Cs6AlSb3 [P63/mmc]
functional: r²SCAN+rVV10
ρ: 4.48 g/cm³
ΔE vs. competing phases: 27 meV per atom
cohesive energy of the solid: 2.29 eV/atom
density of states at the Fermi level: 0.07 per eV per atom

MgNbO3 [P-1, no. 2]
functional: DFT-r2SCAN
ρ: 4.95 g/cm³
ΔE vs. competing phases: 51 meV per atom
cohesive energy of the solid: 6.19 eV/atom

In3Zr8N9 [R-3m, no. 166]
functional: DFT-r2SCAN
ρ: 6.92 g/cm³
cohesive energy of the solid: 6.36 eV/atom
density of states at the Fermi level: 0.302 per eV per atom

Sc2Hf3ZrC3N3 [P3m1, no. 156]
functional: DFT-r2SCAN
ρ: 9.09 g/cm³
cohesive energy of the solid: 7.45 eV/atom
density of states at the Fermi level: 0.13 per eV per atom

CdZnS2 [R32, no. 155]
functional: r²SCAN+rVV10
ρ: 3.67 g/cm³
ΔE vs. competing phases: 168 meV per atom
cohesive energy of the solid: 3.00 eV/atom

MgBe2(PO4)2 [P2_1/c, no. 14]
functional: DFT-r2SCAN
ρ: 2.97 g/cm³
ΔE vs. competing phases: 29 meV per atom
cohesive energy of the solid: 5.72 eV/atom

Al3SbTe3 [Pmn2_1, no. 31]
functional: r²SCAN+rVV10
ρ: 4.49 g/cm³
cohesive energy of the solid: 3.47 eV/atom

BaNi7Al8 [R3m, no. 160], spin polarization neglected
functional: DFT-r2SCAN
ρ: 5.36 g/cm³
cohesive energy of the solid: 4.52 eV/atom
density of states at the Fermi level: 0.486 per eV per atom

WRe2Ni9 [P63/mmc]
functional: DFT-r2SCAN
ρ: 13.03 g/cm³
ΔE vs. competing phases: 129 meV per atom
cohesive energy of the solid: 5.33 eV/atom
density of states at the Fermi level: 0.90 per eV per atom

ReSbO5 [P2_12_12_1, no. 19]
functional: DFT-r2SCAN
ρ: 5.24 g/cm³
ΔE vs. competing phases: 51 meV per atom
cohesive energy of the solid: 5.07 eV/atom

HoBiIn2O6 [Pmc2_1, no. 26]
functional: DFT-r2SCAN
ρ: 8.78 g/cm³

pentacopper silicide (Cu5Si) [C2/m, no. 12]
functional: DFT-r2SCAN
ρ: 8.28 g/cm³
ΔE vs. competing phases: 34 meV per atom
cohesive energy of the solid: 4.06 eV/atom
density of states at the Fermi level: 0.25 per eV per atom
measured: Cu5Si (γ, β-Mn type, P4132): density = 7.94 g/cm³

LaIr [I4_1md, no. 109]
functional: DFT-r2SCAN
ρ: 10.86 g/cm³
ΔE vs. competing phases: 357 meV per atom
cohesive energy of the solid: 5.97 eV/atom
density of states at the Fermi level: 0.06 per eV per atom

MoCrB2 [I4_1md, no. 109]
functional: DFT (LDA)
ρ: 7.80 g/cm³
ΔE vs. competing phases: 38 meV per atom
density of states at the Fermi level: 0.43 per eV per atom

LuAsO3 [Pnma]
functional: DFT-r2SCAN
ρ: 7.46 g/cm³
ΔE vs. competing phases: 69 meV per atom
cohesive energy of the solid: 5.66 eV/atom

Hf6NTe2 [P2_1, no. 4]
functional: DFT-r2SCAN
ρ: 10.75 g/cm³
ΔE vs. competing phases: 100 meV per atom
cohesive energy of the solid: 6.03 eV/atom
density of states at the Fermi level: 0.54 per eV per atom